Simulation summary

Formula  Symmetry  Functional  Remark  Energy relative to the composition-weighted average of ZrTiSe2S2 and ZrTiTe2Se2 in their P2/m forms [meV/atom]
ordered Zr0.5Ti0.5Te0.75SeS0.25  No. 6  MACE-MPA-0 (machine-learned potential)  doubtful: it includes the strain energy of another functional's geometry  10.82